Relaxed structures from a DFT study of a free-standing 1.09 nm diameter [100] nanowire of Pt2Si (I4/mmm); 24 atoms per repeat

They can include metastable forms, forms that only their symmetry keeps from distorting, and reference structures, such as a clean host or a free molecule. Many lattices were held, and may come from another functional.

A wire (16 Pt and 8 Si atoms), relaxed in PBEsol:
24
Lattice="3.9467 0 0 0 22.4 0 0 -11.2 19.399" pbc="T F F"
Si 0 5.6 4.332
Pt 1.973 5.6 5.594
Pt 0 3.705 5.77
Pt 0 7.495 5.77
Si 1.973 3.516 7.042
Si 1.973 7.684 7.042
Pt 0 3.622 8.51
Pt 1.973 5.6 8.462
Pt 0 7.578 8.51
Pt 1.973 1.725 8.605
Pt 1.973 9.475 8.605
Si 0 5.6 9.938
Si 0 1.544 9.957
Si 0 9.656 9.957
Pt 1.973 1.729 11.318
Pt 0 3.624 11.338
Pt 1.973 5.6 11.339
Pt 0 7.576 11.338
Pt 1.973 9.471 11.318
Si 1.973 3.521 12.876
Si 1.973 7.679 12.876
Pt 0 3.802 14.084
Pt 1.973 5.6 14.122
Pt 0 7.398 14.084

A wire (16 Pt and 8 Si atoms), relaxed in r2SCAN:
24
Lattice="3.9467 0 0 0 22.4 0 0 -11.2 19.399" pbc="T F F"
Si 0 5.6 4.328
Pt 1.973 5.6 5.575
Pt 0 3.685 5.749
Pt 0 7.515 5.749
Si 1.973 3.507 7.035
Si 1.973 7.693 7.035
Pt 0 3.611 8.504
Pt 1.973 5.6 8.453
Pt 0 7.589 8.504
Pt 1.973 1.697 8.592
Pt 1.973 9.503 8.592
Si 0 5.6 9.942
Si 0 1.534 9.961
Si 0 9.666 9.961
Pt 1.973 1.701 11.326
Pt 0 3.613 11.347
Pt 1.973 5.6 11.341
Pt 0 7.587 11.347
Pt 1.973 9.499 11.326
Si 1.973 3.513 12.883
Si 1.973 7.687 12.883
Pt 0 3.765 14.11
Pt 1.973 5.6 14.136
Pt 0 7.435 14.11
